Janus monolayer Si2SSe of SnS type with Si–S in the top sublayer and Si–Se in the bottom sublayer, zero polar displacement, clamped to the polar-phase cell
functional: r²SCAN
remark: not checked against measurements; the gap closes away from the polar form, so it's sensitive to the k-mesh; the gap closes, so it's sensitive to the k-mesh
energy relative to the polar phase: 1421.60 meV per 4-atom cell

PbSnSSe in SnS-type monolayer form, Sn and Se up, Pb and S down, zigzag polar variant, lattice held at that of the polar form
functional: r²SCAN
remark: not checked against measurements
energy relative to the polar phase: 17.54 meV per 4-atom cell

Janus monolayer Sn2SSe of SnS type with Sn–S in the top sublayer and Sn–Se in the bottom sublayer, polar shift along the rectangular-cell diagonal, fully relaxed
functional: GGA-PBEsol
remark: not checked against measurements
energy relative to the polar phase: 3.04 meV per 4-atom cell

one monolayer of PbGeSe2 in the SnS structure type, oriented with Ge,Se above and Pb,Se below, zero polar displacement, clamped to the polar-phase cell
functional: HSE06 on r2SCAN+rVV10 geometries
remark: not checked against measurements
energy relative to the polar phase: 211.54 meV per 4-atom cell

SnS-structured monolayer SnTe, at -4% biaxial strain, in a form that is relaxed from a start with the two planes slid opposite ways, and the metals close together between the chalcogens, on the polar form's lattice
functional: r2SCAN+rVV10
remark: not checked against measurements; it has no polar well
energy relative to the polar phase: 72.16 meV per 4-atom cell

SnSiSeTe in SnS-type monolayer form, Si and Te up, Sn and Se down, zigzag polar variant, lattice held at that of the polar form
functional: r2SCAN+rVV10
remark: not checked against measurements; the gap closes away from the polar form, so it's sensitive to the k-mesh
energy relative to the polar phase: 128.39 meV per 4-atom cell

an SnS-type monolayer of SnGeSe2 (Ge and Se above, Sn and Se below), in a form with the polar displacement along the diagonal, on its own relaxed lattice
functional: r2SCAN+rVV10
remark: not checked against measurements
energy relative to the polar phase: 53.47 meV per 4-atom cell

Janus monolayer Si2STe of SnS type with Si–S in the top sublayer and Si–Te in the bottom sublayer, polar shift along the rectangular-cell diagonal, fully relaxed
functional: GGA-PBEsol
remark: not checked against measurements; the gap closes away from the polar form, so it's sensitive to the k-mesh; the gap closes, so it's sensitive to the k-mesh
energy relative to the polar phase: 40.47 meV per 4-atom cell

an SnS-type monolayer of SiGeTe2 (Si and Te above, Ge and Te below), in a form that is relaxed from a start with the two planes slid opposite ways, and the metals close together between the chalcogens, on the polar form's lattice
functional: r2SCAN+rVV10
remark: not checked against measurements; the gap closes away from the polar form, so it's sensitive to the k-mesh; the gap closes, so it's sensitive to the k-mesh
energy relative to the polar phase: -266.75 meV per 4-atom cell

an SnS-type monolayer of Pb2SeTe (Pb and Se above, Pb and Te below), in a form with no polar shift, on its own relaxed lattice
functional: r²SCAN
remark: not checked against measurements
energy relative to the polar phase: 15.33 meV per 4-atom cell

one monolayer of PbSnS2 in the SnS structure type, oriented with Sn,S above and Pb,S below, nonpolar reference, fully relaxed
functional: LDA
remark: not checked against measurements
energy relative to the polar phase: 1.19 meV per 4-atom cell

one monolayer of SnSiSe2 in the SnS structure type, oriented with Si,Se above and Sn,Se below, P1 structure, lowest found in a 2×2 supercell, polar-phase lattice parameters
functional: r2SCAN+rVV10
remark: not checked against measurements; the gap closes away from the polar form, so it's sensitive to the k-mesh; only roughly relaxed, and may have returned to the polar or another known form
energy relative to the polar phase: -150.00 meV per 4-atom cell